We ran DFT-r2SCAN on Na2SrGeSb2(PO4)6 (space group R3, rhombohedral) and found that its calculated band gap is 3.04 eV. We ran r2SCAN+rVV10 on chromium hafnium oxide (Cr2HfO8) (space group Cmcm, orthorhombic) and found that its density is 3.95 g/cm³, its energy above competing phases is 140 meV/atom and its cohesive energy is 5.51 eV/atom. We ran DFT-r2SCAN on calcium yttrium oxide (CaYO2) (space group P4/nmm, tetragonal) and found that its net magnetic moment is 0.00 μB/atom. When scandium aluminum hafnium nitride (ScAlHf2N2) (space group P6_3/mmc, hexagonal) is calculated with DFT-r2SCAN, the formation energy is -1.50 eV/atom. We ran DFT-r2SCAN on gold indium oxide (AuInO2) (space group Cmcm, orthorhombic) (remark: with spin-orbit coupling) and found that its energy above competing phases is 51 meV/atom. We ran r2SCAN+rVV10 on lithium lanthanum antimonide (Li3La3Sb4) (space group I-43d, cubic) and found that its density is 6.10 g/cm³, its energy above competing phases is 179 meV/atom and its cohesive energy is 3.91 eV/atom. We ran DFT-HSE06 on potassium arsenide (KAs) (space group P2_12_12_1, orthorhombic) and found that its calculated least direct gap is 1.33 eV and its calculated band gap with spin-orbit coupling is 1.32 eV. We ran DFT-r2SCAN on BaSc8Zr31 (space group P-6m2) and found that its net magnetic moment is 0.00 μB/atom.